orthorhombic KGaCl₄ (potassium tetrachlorogallate) [No. 62] / r2SCAN+rVV10 / average Bader volume of K 22.8 Å^3 / average Bader volume of Ga 10.6 Å^3 / average Bader volume of Cl 33.9 Å^3
monoclinic ordered FeTe₁.₅S₀.₅ [No. 6] / r2SCAN meta-GGA / C46 9.4 GPa
rhombohedral HfCu₄ZnAl₂ [No. 166] / r2SCAN meta-GGA / unscreened Drude plasma energy 5.42 eV / lowest unscreened intraband plasma energy over electric-field directions 5.10 eV / lowest-energy plasmon 14.90 eV / −ε′/ε″ (633 nm) 0.22 / solar absorptance of an opaque sample 39 % / visible light transmittance of a 10 nm film 26 %
rhombohedral Sc₂SbS [No. 160] / r2SCAN meta-GGA / unscreened plasma frequency 3.01 eV / root mean square (RMS) electron velocity on the Fermi surface 3.63 ×10⁵ m/s / product of resistivity and mean free path 20.1 ×10⁻¹⁶ Ω m² / ω_p,min 1.92 eV / maximum Drude plasma frequency 3.42 eV / electrical resistivity times electron mean free path (ρ·λ) for transport along the best axis 15.9 ×10⁻¹⁶ Ω m²
YCuOS [P4/nmm] / r2SCAN + SOC / bandgap (r2SCAN, SOC included) 1.94 eV
orthorhombic Y₃ScCSb₂ [No. 71] / r2SCAN meta-GGA (remark: metallic, and in good metals electrons carry most of the heat) / K/G 1.83 / longitudinal elastic wave velocity (v_l) 4.94 km/s / transverse elastic wave velocity v_t 2.77 km/s / average speed of sound 3.09 km/s / Debye temp. 318 K / minimum phonon thermal conductivity 0.70 W/mK
tetragonal SmPd₂Ge₂ [No. 139] / r2SCAN meta-GGA / C11 182 GPa / C12 67.2 GPa / C13 106 GPa / C33 185 GPa / C44 51.9 GPa / C66 32.1 GPa
monoclinic Ca₂MgPt₂Ge₃ [No. 8] / r2SCAN meta-GGA / absorptive part of the interband relative permittivity at 3 eV 11 / absorptive part of the interband relative permittivity at 5 eV 7.6
Sr2NiCuGe4 [Amm2] / r2SCAN meta-GGA / per-atom electron population of the occupied Ge(4p) states 3.2 / occupied Ge 4p band center relative to the Fermi level -2.73 eV
tetragonal EuSnP [No. 129] / r2SCAN+rVV10 / average interband dielectric loss factor ε″ over the 800–2500 nm band 20
orthorhombic RbGeI₃ (rubidium germanium iodide) [No. 19] / HSE06 hybrid DFT / computed smallest direct gap 2.94 eV / computed band gap with SOC 2.66 eV / computed minimum vertical band gap in the presence of SOC 2.76 eV
monoclinic Ti₆TaMo₂ [No. 12] / r2SCAN meta-GGA / average net Bader charge per Ti atom 0.62 e / average net Bader charge per Ta atom -0.29 e / average net Bader charge per Mo atom -1.72 e